Simulation summary

Ca5Ir2Bi (space group Fmmm), neutral Ir antisite on the Ca site (14-fold site), 32-atom supercell by LDA -> density of states within about 0.4 eV of the Fermi level 0.517 states/eV per atom
MgZn2Se2S (space group Cm) by HSE06 -> theoretical band gap 2.97 eV
Ga3Al2N2P3 (space group Cm) by HSE06 -> theoretical band gap 0.88 eV
ZnN6 (space group P1) by HSE06 -> lattice constant a 5.782 Å, lattice constant b 6.289 Å, lattice constant c 7.277 Å
BaBiBO4 (space group P-1), neutral B vacancy, 28-atom cell, from the pure elements by LDA (remark: doubtful: it includes the strain energy of another functional's geometry) -> defect formation energy 9.72 eV
Nb7V (space group I4/mmm), Zr dopant on a vanadium site, substituted fraction x = 1/4 by r2SCAN -> substitution energy 0.23 eV
BaYP2O8 (space group P-3m1) by PBEsol -> density of states within about 0.4 eV of the Fermi level 0.746 states/eV per atom
Sn2Si3 (space group I-4m2) by r²SCAN+SOC -> theoretical gap between filled and empty levels 0.112 eV
LuAu3 (100) (space group Pmmn), film 4.9 angstroms in thickness by r2SCAN -> mean distance to the nearest neighbour 2.866 Å, distance between the film's outermost nuclei 3.161 Å, shortest distance between two atoms 2.826 Å
La2HfZrPt2 (001) (space group Ibam), film 9.3 angstroms in thickness by HISS -> theoretical band gap 0.00 eV
Ru3Ga2Al (010) (space group Cmmm), film 12.7 angstroms in thickness by PET-OMat-S (machine-learned potential) -> surface energy 1.60 J/m2
HfZrMo, thin (100)-oriented layer, thickness ≈ 8 Å, Nb substituted for the outermost Zr by LDA -> density of states within about 0.2 eV of the Fermi level 1.190 states/eV per atom